{"formula": "CrV2S4", "sg": "P-1", "case": "I substituting for S (5-fold site), 1 in 16", "xc": "PBEsol+DMFT", "largest lasting moment of a d shell in the paramagnet [μB]": 2.795, "largest instantaneous moment of a d shell [μB]": 3.161}
{"formula": "Nb-Ru-Pd compound Nb2RuPd5", "sg": "Pbam, #55", "case": "neutral N in an interstitial position (N_i), 32 atoms per supercell, pure elements as reference", "xc": "r2SCAN+D3(BJ)-ATM", "formation energy [eV]": 0.67}
{"formula": "Pd-Ag compound Pd4Ag", "sg": "Immm, #71", "case": "(001) surface plane, t_film = 13.8 Å", "xc": "PET-OMAD-S (machine-learned potential)", "surface energy [J/m²]": 1.90}
{"formula": "Cu2MoO5 (copper molybdenum oxide)", "sg": "C2/m, #12", "xc": "vdW-DF-C09", "remark": "doubtful: it includes the strain energy of another functional's geometry", "formation energy [eV per atom]": -1.33}
{"formula": "Na2TiTeO6", "sg": "R3, #146", "case": "O-site N (N_O) (site 2 of 2), 1/18 substitution", "xc": "r2SCAN+D3(BJ)", "computed widest gap near the Fermi level [eV]": 1.323, "computed gap between filled and empty levels [eV]": 1.323}
{"formula": "CdZnSSe", "sg": "Pmn21", "case": "(110) surface, 14.0 Å film", "xc": "PBEsol+D3(BJ)", "electron affinity [eV]": 4.42}
{"formula": "Sr3HfGe2O9", "sg": "P-3m1", "case": "Ga substituting for Ge, 1 in 6", "xc": "r2SCAN+D3(BJ)-ATM", "largest spin moment on one atom [μB]": 0.060}
{"formula": "CsBrF6(11-20) slab", "sg": "R-3m, #166", "case": "t_film = 11.5 Å", "xc": "DFT-r2SCAN", "surface energy [J/m²]": 0.11}
{"formula": "Nb-Rh-Au compound NbRhAu", "sg": "I4mm, #107", "xc": "r2SCAN+SOC", "density of states within about 0.4 eV of the Fermi level [states/eV per atom]": 0.564}
{"formula": "SrUSe2O8", "sg": "P-1, #2", "case": "neutral O vacancy (V_O) (site 3 of 8), 24 atoms per supercell, pure elements as reference", "xc": "DFT-PBEsol", "formation energy [eV]": 2.64}
{"formula": "Y5CuTe4 (yttrium copper telluride)", "sg": "I4/m, #87", "case": "(110) surface plane, t_film = 6.7 Å", "xc": "DFT-HSE06", "remark": "doubtful: it includes the strain energy of another functional's geometry", "surface energy [J/m²]": 0.55}
{"formula": "InAl4P4As(100) slab", "sg": "Imm2, #44", "case": "t_film = 7.9 Å", "xc": "HSEsol+SOC", "computed smallest direct gap [eV]": 2.232}